formula, symmetry, case, functional, remark, result
F-covered Mo(110) (3.6 F atoms per nm² on the terrace), -, "etch step *MoOF + *F → MoOF2(g) (the Mo is an adatom, and takes F from the terrace), cell area 1.12 nm²", RPBE//r2SCAN+rVV10, not checked against measurements; a higher saddle may lie on the way; a lower path may exist; the open-shell product is less sure, "overall barrier (largest rise from any state to a later one, desorption included) 3.40 eV"
"methylated a-SiO2 slab modeling SiOCH, bearing 2.8 Si-CH3 groups and 1.4 OH groups per nm²", -, "reaction O-H* + SiMe3Cl → O-SiMe3* + HCl (SiMe3Cl = chlorotrimethylsilane), surface cell area 1.45 nm², p = 10 Pa", transition-state theory on r2SCAN+rVV10, this method missed its lab check on sticking probabilities; one patch of a glass that a learned potential made; the slab may have a lower form, Arrhenius activation energy of the reaction from the adsorbed state (250 °C) 1.34 eV; log10 of the prefactor of the reaction from the adsorbed state in s⁻¹ (250 °C) 11.7; log10 of the rate constant of the reaction from the adsorbed state in s⁻¹ (250 °C) -1.3; log10 of the reverse rate constant in s⁻¹ (250 °C) -2.2; log10 of the reaction probability per collision (250 °C) -12.7
the aqueous half-reaction [MoOCl(OH)3(H2O)]⁻ + H⁺ + e⁻ ⇌ [MoCl(OH)4(H2O)]⁻, -, -, ωB97M-V/SMD//B3LYP-D4 with 12 explicit outer waters, the method's mean absolute error on like measurements is 0.19 V, standard reduction potential vs SHE -0.12 V
bare Cu(111) surface, -, "reacted BBr3 (split into BBr2 (on Cu) and Br (on Cu)), surface coverage 1.14 nm⁻²", r2SCAN on r2SCAN+rVV10 geometries, other products may be lower, work function with the adsorbate 4.83 eV
interstitial F in amorphous InGaZnO4 (cooled at 270 K/ps), -, "at a site where it rests at charge -1 as a fluoride ion, with F bonded to Ga at 2.06 Å, In at 2.21 Å, Fermi level at the conduction band minimum, against ½F2", HSE06 (relaxed in HSE06), a learned potential made the glass; not checked against measurements; one site in one model; includes a lasting rearrangement of the glass, formation energy (charge -1) -3.03 eV
zinc-blende SiGe, F-43m, "Ta on Si's site, an ordered alloy, in its lowest form at each charge", r²SCAN, not checked against measurements, "relaxation volume (charge +1, Fermi level at the valence band top) -2.1 Å³; relaxation volume (charge +1, Fermi level at the conduction band bottom) -4.9 Å³; slope of the formation energy with tensile biaxial strain in the (001) plane (charge +1, Fermi level at the valence band top, minimum over orientations) -31 meV/%; slope of the formation energy with tensile biaxial strain in the (001) plane (charge +1, Fermi level at the valence band top, maximum over orientations) 105 meV/%; slope of the formation energy with tensile strain under uniaxial stress along [110] (charge +1, Fermi level at the valence band top, minimum over orientations) -66 meV/%; slope of the formation energy with tensile strain under uniaxial stress along [110] (charge +1, Fermi level at the valence band top, maximum over orientations) 89 meV/%"
chlorine interstitial (Cl_i) in a-In-Ga-Zn-O with In:Ga:Zn = 3:1:1, -, "where at charge -1 it settles as chloride, Cl forming 2.66 Å and 2.77 Å bonds to In, Fermi level at the bottom of the conduction band, ½Cl2 as the reference state", HSE, a learned potential made the glass; not checked against measurements; one site in one model; includes a lasting rearrangement of the glass, formation energy (charge -1) -0.90 eV
"La/Al co-substituted Sr2TiO4 (Ruddlesden-Popper phase, 1 La replacing Sr and 1 Al replacing Ti in 4 f.u.)", -, "lowest arrangement found, stress-free, space group Pmm2, the ideal Ruddlesden-Popper cell's axes a ≤ b", GGA-PBEsol, not checked against measurements; includes local shifts around the defects, mean polar displacement of Ti along a 0.000 Å; mean polar displacement of Ti along b 0.000 Å; mean polar displacement of Ti along c 0.007 Å; ionic polarization from formal charges 0.9 μC/cm²